## Ca2PdP (space group P21/m)
r²SCAN results
maximum ρλ over the transport axes: 73.6 ×10⁻¹⁶ Ω m²

## Ca2PdScO6 (space group P21/c, no. 14)
r²SCAN results
maximum ρλ over the transport axes: 62.1 ×10⁻¹⁶ Ω m²
current spin polarisation P: -100 %

## La2NiCu3Ga4 (space group P-4m2, no. 115)
r²SCAN results
maximum ρλ over the transport axes: 20.4 ×10⁻¹⁶ Ω m²

## Ni6Pt2Sb (space group P-1)
r²SCAN results
maximum ρλ over the transport axes: 12.5 ×10⁻¹⁶ Ω m²
current spin polarisation P: 36 %

## Zr6ZnIn5 (space group Cmmm)
r²SCAN results
maximum ρλ over the transport axes: 21.4 ×10⁻¹⁶ Ω m²

## In (space group I4/mmm)
r²SCAN results
maximum ρλ over the transport axes: 7.83 ×10⁻¹⁶ Ω m²

## Mn2GaC (space group R-3m)
r²SCAN results
maximum ρλ over the transport axes: 37.3 ×10⁻¹⁶ Ω m²

## Hf3Ti2Bi4 (space group C2/m, no. 12)
r²SCAN results
maximum ρλ over the transport axes: 59.4 ×10⁻¹⁶ Ω m²

## V3Se4 (space group C2/m, no. 12)
r²SCAN results
maximum ρλ over the transport axes: 556 ×10⁻¹⁶ Ω m²

## La6In2Ge (space group P-62m, no. 189)
r²SCAN results
maximum ρλ over the transport axes: 53.7 ×10⁻¹⁶ Ω m²
current spin polarisation P: 72 %

## Sr3NiTc2O9 (space group P-3m1, no. 164)
r2SCAN+U results
maximum ρλ over the transport axes: 291 ×10⁻¹⁶ Ω m²

## Sr5Ga3 (space group I4/mcm, no. 140)
r²SCAN results
maximum ρλ over the transport axes: 61.5 ×10⁻¹⁶ Ω m²
current spin polarisation P: 26 %

## LaNi2Sb2 (space group P4/nmm, no. 129)
r²SCAN results
maximum ρλ over the transport axes: 31.8 ×10⁻¹⁶ Ω m²

## Y3Mg7 (space group C2/m)
r²SCAN results
maximum ρλ over the transport axes: 29.5 ×10⁻¹⁶ Ω m²

## Mg3TiTa3N8 (space group R-3m)
r²SCAN results
maximum ρλ over the transport axes: 31.8 ×10⁻¹⁶ Ω m²

## Ag4SnTe5 (space group I4/m)
r2SCAN+rVV10 results
maximum ρλ over the transport axes: 17.8 ×10⁻¹⁶ Ω m²